[MACE-MPA-0 (machine-learned potential)] La3Ga (Pm-3m): E_form = -0.27 eV atom⁻¹
[PBEsol] Ga2AsCl (Pmn2_1, orthorhombic), (1 0 0) surface, 4.0 Å thick: E_vac − E_CBM = 4.10 eV
[SCAN] TaNb3N4Br4 (P3m1, trigonal) (remark: doubtful: it includes the strain energy of another functional's geometry): excess enthalpy over a mechanical mixture of P3m1 NbNBr and P3m1 TaNBr = -8.937 meV atom⁻¹
[RPBE] Ti2NbVSi8 (Pmm2): density of states N(E) averaged over approximately E_F ± 0.4 eV = 0.430 states/eV per atom
[r2SCAN] GaAl4N5 (Imm2, orthorhombic), point defect C_N (next to 2 Al and 2 Ga), with 10% carbon (remark: doubtful): M_tot per cell = 0.500 μ_B, maximum site-projected spin moment = 0.092 μ_B
[PBE] Hf2Zr2CN3 (P-3m1, trigonal), neutral point defect N_C, 32-site supercell: density of states N(E) averaged over approximately E_F ± 0.4 eV = 0.262 states/eV per atom
[LDA] rock-salt sodium fluoride (Fm-3m, cubic), (0 0 1) surface, 11.3 Å thick: E_vac − E_VBM = 7.18 eV
[MACE-MPA-0 (machine-learned potential)] PtNiSi2 (Pmc2_1, orthorhombic), (0 1 0) surface, 17.6 Å thick: specific surface energy = 1.78 J/m²